Computed values

Crystal & Symmetry & System & Theory & Remark & Result \\
\hline
AlAg$_2$ & P4/nmm, #129 & Cu$_{Ag}$ center (next to 12 Ag), 1 in 16 & HSE06 & doubtful & density of states N(E) averaged over approximately E$_F$ ± 0.4 eV 0.322 states/eV per atom \\
Hf$_2$BTe & R$\bar{3}$m, #166 & Te$_{B}$[0] center, 28-atom cell, from the pure elements & HSE06 & doubtful: it includes the strain energy of another functional's geometry & energy of formation 0.94 eV \\
beta-HgS & F-43m & Mn substituting for Hg, 1 in 16 & GGA-PBEsol & - & net spin magnetisation per cell 4.926 Bohr magnetons; largest on-site spin moment 4.027 Bohr magnetons \\
HfGeS(100) surface & P4/nmm, #129 & 5.4 Å film & r²SCAN & doubtful: it includes the strain energy of another functional's geometry & surface formation energy 1.54 J/m^2 \\